DFT results

We ran r²SCAN+rVV10 on a surface O atom (bonded to 3 Hf, and to In of the adsorbate; 1.4 Å below the adsorbate-free surface's top heavy atom) beside intact adsorbed InCl3 on hydroxylated (-111) face of monoclinic-phase HfO2 bearing 2.3 terminal and 2.3 bridging OH groups per square nanometer (coverage 0.76 per nm²) and found that its shortest O–Hf bond is 2.13 Å, its distance from O to its farthest bonded Hf neighbor is 2.28 Å and its O–In bond length to the adsorbate is 2.29 Å.